Relaxed structures from a DFT study of interstitial Cl at the 1/2⟨110⟩ 60° dislocation in Pt (Fm-3m)

They can include metastable forms and reference structures, such as a clean host or a free molecule. Learned potentials proposed many of the starting structures, and made any amorphous part.

The defect in the dipole's cell (ClPt630), relaxed in PBEsol with the first 429 atoms held:
631
Lattice="42.2779 0 -0.6929 1.1936 27.1104 0.6847 0 0 8.3149" pbc="T T T"
Pt 40.86 10.074 -0.264
Pt 42.398 12.442 -0.335
Pt 39.259 14.587 -0.259
Pt 14.929 1.365 -0.198
Pt 28.166 5.28 -0.194
Pt 23.306 5.441 -0.23
Pt 25.012 7.633 -0.173
Pt 39.349 7.726 -0.17
Pt 36.134 9.88 -0.16
Pt 37.696 12.225 -0.211
Pt 41.211 3.319 -0.053
Pt 33.006 5.25 -0.098
Pt 37.839 5.403 -0.083
Pt 29.799 7.508 -0.136
Pt 34.577 7.553 -0.115
Pt 31.403 9.778 -0.118
Pt 26.667 9.852 -0.117
Pt 39.685 1.034 0.012
Pt 36.293 3.096 -0.031
Pt 6.497 8.136 0.16
Pt 3.283 10.302 0.276
Pt 1.832 7.935 0.397
Pt 3.902 3.552 0.641
Pt 0.425 5.613 0.55
Pt 2.385 1.282 0.67
Pt 5.384 5.79 0.67
Pt 7.409 1.505 0.841
Pt 42.799 23.824 0.782
Pt 39.347 25.862 0.753
Pt 41.306 21.53 0.872
Pt 39.896 19.208 1.022
Pt 17.409 1.259 1.143
Pt 40.049 12.33 1.115
Pt 41.607 14.702 1.062
Pt 38.444 16.842 1.143
Pt 12.444 1.446 1.191
Pt 19.124 3.394 1.151
Pt 9.064 3.68 1.159
Pt 30.59 5.237 1.244
Pt 25.738 5.352 1.16
Pt 20.866 5.542 1.173
Pt 15.929 5.752 1.247
Pt 27.405 7.556 1.227
Pt 22.625 7.728 1.214
Pt 41.734 7.829 1.162
Pt 38.498 9.97 1.181
Pt 35.341 12.139 1.224
Pt 36.91 14.479 1.191
Pt 33.849 3.011 1.324
Pt 14.135 3.605 1.255
Pt 35.419 5.313 1.308
Pt 40.266 5.507 1.277
Pt 10.762 5.854 1.346
Pt 32.19 7.507 1.269
Pt 36.963 7.631 1.253
Pt 17.899 7.949 1.26
Pt 13.284 8.148 1.343
Pt 29.034 9.793 1.27
Pt 33.769 9.811 1.255
Pt 24.306 9.941 1.27
Pt 19.616 10.17 1.302
Pt 37.2 0.908 1.405
Pt 42.171 1.156 1.377
Pt 38.747 3.204 1.353
Pt 8.763 8.133 1.436
Pt 14.958 10.408 1.369
Pt 21.236 12.392 1.36
Pt 16.558 12.638 1.411
Pt 2.049 26.11 1.411
Pt 7.009 26.345 1.436
Pt 10.299 10.499 1.458
Pt 11.866 12.784 1.473
Pt 18.149 14.861 1.467
Pt 13.451 15.044 1.499
Pt 8.742 15.061 1.545
Pt 15.062 17.283 1.539
Pt 10.327 17.362 1.539
Pt 7.154 19.589 1.536
Pt 3.893 21.74 1.505
Pt 8.726 21.892 1.52
Pt 5.439 24.047 1.453
Pt 5.625 10.413 1.583
Pt 7.17 12.741 1.56
Pt 4.032 14.919 1.631
Pt 5.595 17.263 1.58
Pt 2.381 19.417 1.591
Pt 16.719 19.502 1.596
Pt 11.931 19.631 1.558
Pt 13.566 21.857 1.617
Pt 10.327 24.161 1.561
Pt 4.186 8.041 1.68
Pt 0.937 10.184 1.742
Pt 2.468 12.557 1.679
Pt 0.869 17.07 1.684
Pt 15.229 24.049 1.711
Pt 11.971 26.372 1.709
Pt 16.908 26.219 1.792
Pt 2.878 5.714 1.933
Pt 1.406 3.435 2.005
Pt 4.893 1.414 2.082
Pt 41.839 25.987 2.124
Pt 6.46 3.672 2.175
Pt 40.326 23.708 2.189
Pt 42.273 19.314 2.337
Pt 42.398 12.442 2.437
Pt 40.791 16.959 2.449
Pt 9.943 1.492 2.474
Pt 23.306 5.441 2.541
Pt 40.859 10.074 2.507
Pt 39.259 14.587 2.513
Pt 14.929 1.365 2.573
Pt 16.637 3.508 2.587
Pt 28.166 5.28 2.577
Pt 18.411 5.65 2.59
Pt 8.079 5.824 2.644
Pt 29.799 7.508 2.636
Pt 25.012 7.633 2.599
Pt 39.349 7.726 2.602
Pt 20.252 7.835 2.617
Pt 36.134 9.88 2.612
Pt 37.696 12.225 2.561
Pt 36.293 3.096 2.741
Pt 41.211 3.319 2.719
Pt 11.615 3.668 2.662
Pt 33.006 5.25 2.674
Pt 37.839 5.403 2.688
Pt 13.394 5.828 2.683
Pt 34.577 7.553 2.657
Pt 15.576 8.061 2.684
Pt 31.403 9.778 2.654
Pt 26.667 9.852 2.654
Pt 21.955 10.049 2.667
Pt 17.285 10.295 2.717
Pt 39.685 1.034 2.783
Pt 11.017 8.177 2.773
Pt 12.629 10.482 2.798
Pt 18.898 12.518 2.77
Pt 14.214 12.732 2.826
Pt 2.986 23.939 2.84
Pt 4.534 26.236 2.789
Pt 6.497 8.136 2.932
Pt 7.97 10.47 2.898
Pt 9.519 12.784 2.899
Pt 15.803 14.967 2.87
Pt 11.096 15.078 2.904
Pt 17.423 17.193 2.923
Pt 7.96 17.331 2.938
Pt 12.695 17.344 2.923
Pt 4.767 19.512 2.939
Pt 9.541 19.634 2.925
Pt 1.466 21.637 2.916
Pt 6.312 21.83 2.886
Pt 11.142 21.902 2.95
Pt 7.883 24.131 2.87
Pt 9.486 26.403 2.935
Pt 3.283 10.302 3.048
Pt 4.817 12.664 3.001
Pt 6.387 15.004 2.968
Pt 3.231 17.173 3.01
Pt 14.325 19.58 2.967
Pt 15.994 21.783 3.035
Pt 12.779 24.121 3.044
Pt 1.679 14.814 3.077
Pt 1.832 7.935 3.169
Pt 14.443 26.308 3.173
Pt 0.425 5.613 3.322
Pt 2.385 1.282 3.441
Pt 3.902 3.552 3.412
Pt 5.385 5.79 3.442
Pt 39.347 25.862 3.524
Pt 7.409 1.505 3.613
Pt 41.306 21.53 3.643
Pt 42.799 23.824 3.553
Pt 41.607 14.702 3.833
Pt 39.896 19.208 3.794
Pt 17.409 1.259 3.915
Pt 19.124 3.394 3.923
Pt 9.064 3.68 3.931
Pt 25.738 5.352 3.931
Pt 20.866 5.543 3.944
Pt 41.734 7.829 3.933
Pt 40.049 12.33 3.886
Pt 38.444 16.842 3.915
Pt 12.444 1.446 3.963
Pt 14.135 3.605 4.027
Pt 30.59 5.237 4.016
Pt 40.266 5.507 4.048
Pt 15.929 5.752 4.018
Pt 32.19 7.507 4.04
Pt 27.405 7.556 3.998
Pt 36.963 7.631 4.025
Pt 22.625 7.728 3.986
Pt 17.9 7.949 4.032
Pt 29.034 9.793 4.042
Pt 33.769 9.811 4.026
Pt 24.306 9.941 4.042
Pt 38.498 9.97 3.953
Pt 35.341 12.139 3.996
Pt 36.91 14.479 3.962
Pt 42.171 1.156 4.149
Pt 33.849 3.011 4.096
Pt 38.747 3.204 4.125
Pt 35.419 5.313 4.079
Pt 10.763 5.854 4.118
Pt 13.284 8.148 4.114
Pt 19.616 10.17 4.074
Pt 14.958 10.408 4.14
Pt 21.236 12.392 4.132
Pt 37.2 0.908 4.177
Pt 8.763 8.133 4.208
Pt 10.299 10.499 4.23
Pt 16.558 12.638 4.183
Pt 11.866 12.784 4.245
Pt 18.149 14.861 4.239
Pt 5.439 24.047 4.225
Pt 2.049 26.11 4.182
Pt 7.009 26.345 4.208
Pt 7.17 12.741 4.331
Pt 13.451 15.044 4.271
Pt 8.742 15.061 4.316
Pt 15.062 17.283 4.311
Pt 10.327 17.362 4.311
Pt 7.153 19.589 4.308
Pt 11.931 19.631 4.33
Pt 3.893 21.74 4.277
Pt 8.726 21.892 4.292
Pt 10.327 24.161 4.332
Pt 5.625 10.413 4.355
Pt 2.468 12.557 4.45
Pt 4.032 14.919 4.403
Pt 5.595 17.263 4.352
Pt 2.381 19.417 4.362
Pt 16.719 19.502 4.367
Pt 13.566 21.857 4.389
Pt 4.186 8.041 4.452
Pt 0.937 10.184 4.514
Pt 0.869 17.07 4.456
Pt 15.229 24.049 4.482
Pt 11.971 26.372 4.48
Pt 16.908 26.219 4.564
Pt 2.878 5.714 4.705
Pt 1.406 3.435 4.777
Pt 4.894 1.414 4.854
Pt 6.46 3.672 4.947
Pt 41.839 25.987 4.895
Pt 40.325 23.708 4.96
Pt 42.273 19.314 5.109
Pt 9.943 1.492 5.246
Pt 42.398 12.442 5.208
Pt 40.791 16.959 5.22
Pt 14.929 1.365 5.345
Pt 28.166 5.28 5.349
Pt 23.306 5.441 5.313
Pt 40.859 10.074 5.279
Pt 37.696 12.225 5.332
Pt 39.259 14.587 5.284
Pt 16.638 3.508 5.359
Pt 11.615 3.668 5.433
Pt 33.006 5.25 5.445
Pt 18.412 5.65 5.362
Pt 8.079 5.824 5.416
Pt 29.799 7.508 5.408
Pt 25.012 7.633 5.37
Pt 34.577 7.553 5.428
Pt 39.349 7.726 5.373
Pt 20.252 7.835 5.389
Pt 31.403 9.778 5.425
Pt 26.667 9.852 5.426
Pt 36.134 9.88 5.384
Pt 21.955 10.049 5.439
Pt 36.293 3.096 5.513
Pt 41.211 3.319 5.491
Pt 37.839 5.403 5.46
Pt 13.394 5.828 5.455
Pt 15.576 8.061 5.456
Pt 11.017 8.177 5.545
Pt 17.285 10.295 5.489
Pt 18.898 12.518 5.542
Pt 39.685 1.034 5.555
Pt 12.629 10.482 5.569
Pt 14.214 12.732 5.597
Pt 15.803 14.967 5.641
Pt 2.986 23.939 5.612
Pt 7.883 24.131 5.642
Pt 4.534 26.236 5.56
Pt 6.497 8.136 5.703
Pt 7.97 10.47 5.67
Pt 9.519 12.784 5.67
Pt 6.387 15.004 5.739
Pt 11.096 15.078 5.675
Pt 17.423 17.193 5.695
Pt 7.96 17.331 5.71
Pt 12.695 17.344 5.695
Pt 4.767 19.512 5.711
Pt 9.541 19.634 5.697
Pt 14.325 19.58 5.739
Pt 1.465 21.637 5.688
Pt 6.312 21.83 5.658
Pt 11.142 21.902 5.722
Pt 9.486 26.403 5.706
Pt 3.283 10.302 5.819
Pt 4.817 12.664 5.772
Pt 1.679 14.814 5.848
Pt 3.231 17.173 5.782
Pt 15.994 21.783 5.807
Pt 12.779 24.121 5.815
Pt 1.832 7.935 5.94
Pt 14.443 26.308 5.944
Pt 0.425 5.613 6.093
Pt 2.385 1.282 6.213
Pt 3.902 3.552 6.184
Pt 5.385 5.79 6.213
Pt 42.799 23.824 6.325
Pt 39.347 25.862 6.296
Pt 7.409 1.505 6.384
Pt 41.306 21.53 6.415
Pt 41.607 14.702 6.605
Pt 39.896 19.208 6.565
Pt 17.409 1.259 6.687
Pt 12.444 1.446 6.735
Pt 19.124 3.394 6.695
Pt 9.064 3.68 6.702
Pt 25.738 5.352 6.703
Pt 20.866 5.543 6.716
Pt 41.734 7.829 6.705
Pt 38.498 9.97 6.725
Pt 40.049 12.33 6.658
Pt 36.91 14.479 6.734
Pt 38.444 16.842 6.686
Pt 14.135 3.605 6.798
Pt 30.59 5.237 6.788
Pt 40.266 5.507 6.82
Pt 15.929 5.752 6.79
Pt 32.19 7.507 6.812
Pt 27.405 7.556 6.77
Pt 36.963 7.631 6.797
Pt 22.625 7.728 6.758
Pt 17.9 7.949 6.803
Pt 29.034 9.793 6.814
Pt 33.769 9.811 6.798
Pt 24.306 9.941 6.814
Pt 19.616 10.17 6.846
Pt 35.341 12.139 6.768
Pt 37.2 0.908 6.948
Pt 42.171 1.156 6.921
Pt 33.849 3.011 6.867
Pt 38.747 3.204 6.897
Pt 35.419 5.313 6.851
Pt 10.762 5.854 6.889
Pt 13.284 8.148 6.886
Pt 14.958 10.408 6.912
Pt 21.236 12.392 6.904
Pt 8.763 8.133 6.98
Pt 10.299 10.499 7.002
Pt 16.558 12.638 6.954
Pt 11.866 12.784 7.017
Pt 18.149 14.861 7.011
Pt 13.451 15.044 7.042
Pt 3.893 21.74 7.048
Pt 5.439 24.047 6.996
Pt 2.049 26.11 6.954
Pt 7.009 26.345 6.979
Pt 5.625 10.413 7.126
Pt 7.17 12.741 7.103
Pt 8.742 15.061 7.088
Pt 5.595 17.263 7.123
Pt 15.062 17.283 7.083
Pt 10.327 17.362 7.083
Pt 2.381 19.417 7.134
Pt 16.719 19.502 7.139
Pt 7.153 19.589 7.08
Pt 11.931 19.631 7.101
Pt 8.726 21.892 7.063
Pt 10.327 24.161 7.104
Pt 4.186 8.041 7.224
Pt 2.468 12.557 7.222
Pt 4.032 14.919 7.174
Pt 0.869 17.07 7.227
Pt 13.566 21.857 7.16
Pt 0.937 10.184 7.286
Pt 15.229 24.049 7.254
Pt 16.908 26.219 7.336
Pt 11.971 26.372 7.252
Pt 1.406 3.435 7.549
Pt 2.878 5.714 7.477
Pt 4.893 1.414 7.625
Pt 6.46 3.672 7.718
Pt 40.325 23.708 7.732
Pt 41.839 25.987 7.667
Pt 42.273 19.314 7.88
Pt 9.943 1.492 8.018
Pt 40.791 16.959 7.992
Pt 16.637 3.508 8.131
Pt 18.411 5.65 8.134
Pt 11.615 3.668 8.205
Pt 8.079 5.824 8.187
Pt 13.393 5.828 8.227
Pt 20.252 7.835 8.16
Pt 15.576 8.061 8.227
Pt 21.955 10.049 8.211
Pt 11.017 8.177 8.317
Pt 17.285 10.295 8.261
Pt 12.629 10.482 8.341
Pt 18.898 12.518 8.314
Pt 4.533 26.236 8.332
Pt 7.97 10.47 8.442
Pt 14.214 12.732 8.369
Pt 9.519 12.784 8.442
Pt 15.803 14.967 8.413
Pt 11.096 15.078 8.447
Pt 6.312 21.83 8.429
Pt 2.986 23.939 8.384
Pt 7.883 24.131 8.414
Pt 4.817 12.664 8.544
Pt 6.387 15.004 8.511
Pt 17.423 17.193 8.467
Pt 7.96 17.331 8.482
Pt 12.695 17.344 8.467
Pt 4.767 19.512 8.483
Pt 9.541 19.634 8.468
Pt 14.325 19.58 8.511
Pt 1.465 21.637 8.46
Pt 11.142 21.902 8.493
Pt 9.485 26.403 8.478
Pt 1.679 14.814 8.62
Pt 3.231 17.173 8.554
Pt 15.994 21.783 8.578
Pt 12.779 24.121 8.587
Pt 14.443 26.308 8.716
Pt 24.858 0.902 -0.308
Pt 19.898 1.146 -0.294
Pt 21.603 3.28 -0.264
Pt 29.798 0.789 -0.168
Pt 26.514 3.076 -0.231
Pt 31.401 3.005 -0.115
Pt 28.273 12.075 -0.084
Pt 32.989 12.076 -0.128
Pt 23.569 12.255 -0.05
Pt 29.854 14.32 -0.068
Pt 34.561 14.396 -0.145
Pt 31.4 16.609 -0.064
Pt 34.76 0.848 -0.017
Pt 25.15 14.456 -0.007
Pt 26.714 16.652 0.028
Pt 28.289 18.85 0.031
Pt 20.481 14.733 0.055
Pt 22.074 16.946 0.105
Pt 23.723 19.15 0.156
Pt 19.071 19.413 0.205
Pt 25.619 21.319 0.188
Pt 20.813 21.615 0.258
Pt 27.748 23.605 0.256
Pt 22.618 23.766 0.279
Pt 17.678 23.972 0.337
Pt 24.369 25.873 0.298
Cl 28.078 21.275 0.368
Pt 29.415 25.706 0.416
Pt 19.382 26.127 0.378
Pt 32.947 23.538 0.579
Pt 34.423 25.749 0.63
Pt 31.697 21.259 0.85
Pt 37.865 23.609 0.779
Pt 36.464 21.329 0.901
Pt 27.325 0.806 1.142
Pt 22.382 1.02 1.062
Pt 24.067 3.169 1.123
Pt 28.954 3.016 1.211
Pt 35.177 18.986 1.178
Pt 32.273 0.803 1.305
Pt 30.633 12.044 1.283
Pt 25.914 12.145 1.319
Pt 32.209 14.331 1.28
Pt 33.742 16.65 1.267
Pt 30.565 18.875 1.324
Pt 27.495 14.353 1.353
Pt 22.812 14.59 1.411
Pt 29.065 16.571 1.378
Pt 24.389 16.784 1.457
Pt 19.754 17.078 1.519
Pt 26.021 19.001 1.495
Pt 21.404 19.298 1.572
Pt 23.209 21.498 1.613
Pt 25.148 23.626 1.615
Pt 18.404 21.711 1.657
Pt 20.136 23.882 1.702
Pt 26.868 25.76 1.717
Pt 21.868 26.009 1.714
Pt 30.387 23.528 1.832
Pt 31.917 25.711 1.914
Pt 35.385 23.56 2.088
Pt 36.88 25.782 2.102
Pt 29.525 21.156 2.328
Pt 34.072 21.267 2.29
Pt 38.877 21.419 2.281
Pt 24.85 0.895 2.464
Pt 19.895 1.146 2.476
Pt 26.514 3.069 2.544
Pt 21.602 3.279 2.507
Pt 37.527 19.082 2.479
Pt 29.765 0.755 2.608
Pt 32.99 12.069 2.644
Pt 34.559 14.394 2.626
Pt 36.09 16.731 2.593
Pt 31.393 2.995 2.662
Pt 28.271 12.068 2.689
Pt 23.567 12.254 2.723
Pt 29.853 14.301 2.703
Pt 31.407 16.568 2.707
Pt 32.846 18.913 2.65
Pt 34.735 0.836 2.758
Pt 25.148 14.459 2.768
Pt 20.483 14.734 2.827
Pt 26.722 16.669 2.804
Pt 28.292 18.874 2.801
Pt 22.079 16.952 2.878
Pt 23.724 19.17 2.924
Pt 25.576 21.346 2.925
Pt 19.068 19.41 2.977
Pt 20.799 21.611 3.025
Pt 27.672 23.479 2.986
Pt 22.6 23.762 3.045
Pt 17.674 23.971 3.108
Pt 24.349 25.869 3.064
Pt 19.378 26.126 3.148
Pt 29.345 25.627 3.204
Pt 32.838 23.501 3.348
Pt 34.365 25.722 3.412
Pt 37.855 23.611 3.548
Pt 31.696 21.171 3.743
Pt 36.46 21.329 3.671
Pt 22.373 1.019 3.834
Pt 27.302 0.769 3.914
Pt 24.064 3.167 3.891
Pt 35.18 18.982 3.943
Pt 28.944 3 3.981
Pt 33.743 16.643 4.041
Pt 32.219 0.768 4.073
Pt 30.632 12.041 4.056
Pt 25.913 12.148 4.091
Pt 32.21 14.318 4.056
Pt 27.493 14.359 4.123
Pt 29.065 16.566 4.146
Pt 30.552 18.845 4.13
Pt 22.818 14.606 4.183
Pt 24.403 16.822 4.229
Pt 19.756 17.079 4.29
Pt 26.03 19.036 4.267
Pt 21.406 19.298 4.345
Pt 27.814 21.187 4.266
Pt 23.176 21.491 4.388
Pt 18.4 21.708 4.43
Pt 25.075 23.608 4.384
Pt 20.123 23.876 4.475
Pt 26.813 25.73 4.482
Pt 21.852 26.007 4.486
Pt 30.15 23.238 4.617
Pt 31.779 25.61 4.681
Pt 35.378 23.562 4.851
Pt 36.872 25.783 4.868
Pt 34.084 21.268 5.047
Pt 38.879 21.419 5.048
Pt 24.84 0.896 5.236
Pt 19.895 1.146 5.25
Pt 26.511 3.067 5.311
Pt 21.602 3.28 5.278
Pt 37.527 19.081 5.25
Pt 29.75 0.737 5.372
Pt 31.389 2.991 5.426
Pt 32.99 12.07 5.417
Pt 34.56 14.394 5.399
Pt 36.09 16.731 5.365
Pt 32.855 18.91 5.417
Pt 34.743 0.843 5.521
Pt 28.271 12.073 5.461
Pt 23.569 12.26 5.493
Pt 29.853 14.31 5.478
Pt 25.151 14.471 5.537
Pt 31.406 16.582 5.48
Pt 20.482 14.734 5.597
Pt 26.727 16.685 5.573
Pt 22.079 16.954 5.648
Pt 28.308 18.927 5.603
Pt 23.733 19.179 5.702
Pt 19.07 19.411 5.749
Pt 25.606 21.361 5.771
Pt 20.805 21.611 5.809
Pt 27.564 23.427 5.807
Pt 22.591 23.761 5.822
Pt 24.337 25.868 5.839
Pt 17.673 23.972 5.88
Pt 19.377 26.126 5.921
Pt 29.311 25.573 5.96
Pt 32.899 23.538 6.105
Pt 34.387 25.741 6.169
Pt 37.864 23.61 6.318
Pt 36.475 21.328 6.441
Pt 31.774 21.218 6.456
Pt 29.183 21.363 6.458
Pt 22.378 1.021 6.608
Pt 27.312 0.793 6.677
Pt 28.949 3.009 6.748
Pt 24.065 3.17 6.663
Pt 35.18 18.988 6.718
Pt 32.268 0.801 6.841
Pt 30.633 12.049 6.827
Pt 32.209 14.339 6.829
Pt 33.743 16.65 6.814
Pt 25.915 12.149 6.86
Pt 27.499 14.366 6.892
Pt 29.069 16.599 6.906
Pt 30.553 18.92 6.893
Pt 22.813 14.595 6.953
Pt 24.392 16.798 6.998
Pt 26.031 19.025 7.038
Pt 19.754 17.078 7.061
Pt 21.408 19.299 7.116
Pt 23.219 21.494 7.164
Pt 18.404 21.71 7.199
Pt 25.11 23.625 7.179
Pt 20.131 23.881 7.249
Pt 26.842 25.75 7.24
Pt 21.864 26.007 7.26
Pt 30.42 23.469 7.408
Pt 31.903 25.702 7.457
Pt 35.409 23.562 7.621
Pt 36.89 25.786 7.639
Pt 34.098 21.269 7.838
Pt 38.883 21.417 7.826
Pt 37.526 19.082 8.022
Pt 36.09 16.732 8.137
Pt 32.855 18.931 8.189
